compound & space group & system & method & remark & result & experiment \\
\hline
YInSe$_{3}$ & P2$_{1}$/m & - & HSE06 hybrid DFT & - & calculated min. direct gap 2.278 eV & - \\
BiSbSeTe$_{2}$ & R-3m & 2D form, 2 monolayers & DFT-LDA & - & calculated band gap E$_{g}$ 0.39 eV & - \\
beta-magnesium molybdate & - & Ta on the Mo site (site 2 of 2), sublattice concentration 1/4 & GGA-PBEsol & - & total spin magnetic moment of the cell 1 μ_B; max. atomic spin moment m$_{s}$ 0.297 μ_B & - \\
Y$_{2}$Ga$_{2}$Se & R-3m & S on the Se site, sublattice concentration 1/7 & r²SCAN+SOC & - & mean density of states in a window of roughly ±0.4 eV centred on E$_{F}$ 0.217 states/eV per atom & - \\
La$_{2}$AsSe & P4/mmm & (110) face, 15.2 Å thick film & optB88-vdW & doubtful: it includes the strain energy of another functional's geometry & surface energy σ 0.72 J m⁻² & - \\
Ba$_{3}$In$_{2}$As$_{2}$P$_{2}$ & Cm & - & SevenNet-0 (machine-learned potential) & - & bulk elastic modulus 29 GPa & - \\
Ge$_{4}$Bi$_{2}$TaNbO$_{12}$ & P1 & - & rev-vdW-DF2 & - & formation energy from the elements -1.78 eV atom⁻¹ & - \\
Ca$_{4}$Al$_{3}$Si & Pmm2 & neutral vacancy on the Ca sublattice (next to 5 Al and 2 Si), 32-atom simulation cell, with respect to the elemental phases & r²SCAN+D3(BJ) & - & defect formation energy 2.73 eV & - \\
Sr$_{2}$MgPd$_{3}$Ge$_{4}$ & C222 & - & HISS & - & mean density of states in a window of roughly ±0.4 eV centred on E$_{F}$ 0.367 states/eV per atom & - \\
CsThS$_{2}$F & P2$_{1}$/m & - & r2SCAN meta-GGA & - & formation energy from the elements -2.65 eV atom⁻¹ & - \\
Mg3RhPt2In3 & P31m & neutral Mg-on-In antisite, 54-atom cell & GGA-PBEsol & - & mean density of states in a window of roughly ±0.4 eV centred on E$_{F}$ 0.426 states/eV per atom & - \\
InTe (indium monotelluride) & I4/mcm & Y on the In site (4-fold site), sublattice concentration 1/16 & GGA-PBEsol & - & calculated energy gap between occupied and unoccupied states 0.000 eV & - \\
SrLa7 & Immm & - & PET-OMAD-S (machine-learned potential) & doubtful: it relaxed to a cell whose proportions differ from the given one's by over 8% & mean atomic volume 35.7 A^3/atom & - \\
rutile TiO2 & P42/mnm & (110) surface, 6.5 Å film & Buckingham (force field) & - & surface energy σ 1.72 J m⁻² & TiO2 (rutile, P42/mnm): mean surface energy = 2.2 J/m² (anhydrous surface) \\
CdZn$_{3}$Se$_{2}$Te$_{2}$ & R3m & neutral vacancy on the Se sublattice (next to 4 Zn), 32-atom supercell & PBEsol0 & - & calculated largest energy gap near the Fermi level 2.093 eV; calculated energy gap between occupied and unoccupied states 2.093 eV & - \\
ordered Rb$_{1.5}$K$_{0.5}$S & P-4m2 & P on the S site, sublattice concentration 1/8 & r2SCAN meta-GGA & - & total spin magnetic moment of the cell 1 μ_B; max. atomic spin moment m$_{s}$ 0.744 μ_B & - \\